Computed values

Be3Li2KP3 (#11) by r2SCAN+rVV10 → crystallographic density D_x 1.84 g/cm³, atomization energy per atom 3.55 eV/atom
Sr2Ni2GeP (Pnma) by r2SCAN+rVV10 → crystallographic density D_x 5.19 g/cm³, atomization energy per atom 4.14 eV/atom, total density of states (TDOS) at E_F 0.597 per eV per atom
Be2CaAsP (#62) by r²SCAN → crystallographic density D_x 3.35 g/cm³, signed distance to the hull of all other phases (positive above) 30 meV/atom, atomization energy per atom 3.97 eV/atom
MnCl2 (R-3m) by GGA-PBE → crystallographic density D_x 2.61 g/cm³, signed distance to the hull of all other phases (positive above) -205 meV/atom, atomization energy per atom 3.37 eV/atom [experiment: density 3.04 g/cm³ (scacchite, X-ray density from cell), cohesive energy 3.5 eV per atom (heats of formation)]
Fe8MnLi6O16 (#1) by r²SCAN → crystallographic density D_x 3.70 g/cm³, signed distance to the hull of all other phases (positive above) 31 meV/atom, atomization energy per atom 4.95 eV/atom
VLi4O2F3 (#194) by r2SCAN+rVV10 → crystallographic density D_x 3.57 g/cm³, signed distance to the hull of all other phases (positive above) 6 meV/atom, atomization energy per atom 4.95 eV/atom
CrTl3BrCl4 (#127) by r2SCAN+U+rVV10 → crystallographic density D_x 5.69 g/cm³
Mn2BiYO6 (#26) by r²SCAN → crystallographic density D_x 7.15 g/cm³, atomization energy per atom 5.34 eV/atom
ZrCuRb3S4 (#5) by r²SCAN → crystallographic density D_x 3.23 g/cm³, signed distance to the hull of all other phases (positive above) 35 meV/atom, atomization energy per atom 4.04 eV/atom
VPuO3 (#62) by r2SCAN+U → crystallographic density D_x 9.66 g/cm³, signed distance to the hull of all other phases (positive above) -27 meV/atom [experiment: density 9.39 g/cm³ (orthorhombic)]
HgSrBa (#107) by r²SCAN → crystallographic density D_x 5.60 g/cm³, atomization energy per atom 1.85 eV/atom
Mn3CoGa (P213) by r²SCAN → crystallographic density D_x 7.31 g/cm³, atomization energy per atom 3.60 eV/atom, total density of states (TDOS) at E_F 0.34 per eV per atom
Li4O3 (#166) by r²SCAN → crystallographic density D_x 2.10 g/cm³, signed distance to the hull of all other phases (positive above) 67 meV/atom, atomization energy per atom 3.77 eV/atom
LiFe2F6 (P321) by r2SCAN+U → crystallographic density D_x 3.77 g/cm³, signed distance to the hull of all other phases (positive above) 28 meV/atom
Ni4CuO8 (#8) by r²SCAN → crystallographic density D_x 5.76 g/cm³, signed distance to the hull of all other phases (positive above) 16 meV/atom, atomization energy per atom 4.42 eV/atom
AlGaRe2Ge2 (#129) by r²SCAN → crystallographic density D_x 11.84 g/cm³, signed distance to the hull of all other phases (positive above) 38 meV/atom, atomization energy per atom 5.02 eV/atom
Hg4O3Br (#2) by r2SCAN+rVV10 → crystallographic density D_x 9.71 g/cm³, signed distance to the hull of all other phases (positive above) 19 meV/atom, atomization energy per atom 2.07 eV/atom
W3Al (Pm-3n) by GGA-PBE → crystallographic density D_x 15.38 g/cm³, signed distance to the hull of all other phases (positive above) -12 meV/atom, atomization energy per atom 7.22 eV/atom, total density of states (TDOS) at E_F 0.42 per eV per atom
GdTiN2 (R-3m) by r²SCAN → crystallographic density D_x 8.08 g/cm³, signed distance to the hull of all other phases (positive above) 126 meV/atom, atomization energy per atom 6.31 eV/atom, total density of states (TDOS) at E_F 0.32 per eV per atom
AgSrNaC4 (#160) by r²SCAN → crystallographic density D_x 2.99 g/cm³, signed distance to the hull of all other phases (positive above) 351 meV/atom, atomization energy per atom 4.92 eV/atom
CuLiF2 (#166) by r²SCAN → crystallographic density D_x 4.35 g/cm³, signed distance to the hull of all other phases (positive above) 51 meV/atom, atomization energy per atom 4.03 eV/atom
RuAgO3 (#167) by r²SCAN → crystallographic density D_x 6.71 g/cm³, signed distance to the hull of all other phases (positive above) -24 meV/atom, atomization energy per atom 4.34 eV/atom
TaCu2KS4 (#40) by r2SCAN+rVV10 → crystallographic density D_x 4.32 g/cm³, signed distance to the hull of all other phases (positive above) -8 meV/atom, atomization energy per atom 4.71 eV/atom
WNb2K2O9 (#8) by r²SCAN → crystallographic density D_x 5.23 g/cm³, signed distance to the hull of all other phases (positive above) 31 meV/atom, atomization energy per atom 6.07 eV/atom
N3S4Cl (P21/m) by r2SCAN+D4 → crystallographic density D_x 1.97 g/cm³
NbCoBa2O6 (#139) by r2SCAN+U → crystallographic density D_x 6.51 g/cm³
Os2WMg (#225) by r²SCAN → crystallographic density D_x 16.57 g/cm³, atomization energy per atom 6.53 eV/atom, total density of states (TDOS) at E_F 0.131 per eV per atom
NiScAs (#186), non-spin-polarized by r²SCAN → crystallographic density D_x 6.41 g/cm³, atomization energy per atom 4.91 eV/atom, total density of states (TDOS) at E_F 0.084 per eV per atom
Bi2SiO5 (Cmc21) by r2SCAN+rVV10 → crystallographic density D_x 7.97 g/cm³, signed distance to the hull of all other phases (positive above) 2 meV/atom, atomization energy per atom 5.07 eV/atom
Hf2ScRbO6 (#164) by r2SCAN+rVV10 → crystallographic density D_x 7.63 g/cm³, signed distance to the hull of all other phases (positive above) 127 meV/atom, atomization energy per atom 6.98 eV/atom
Sc(OH)2Br (P63/mmc) by r2SCAN+rVV10 → crystallographic density D_x 3.80 g/cm³, signed distance to the hull of all other phases (positive above) 92 meV/atom, atomization energy per atom 4.68 eV/atom
VCrO3 (#155) by r2SCAN+U → crystallographic density D_x 5.04 g/cm³, signed distance to the hull of all other phases (positive above) 12 meV/atom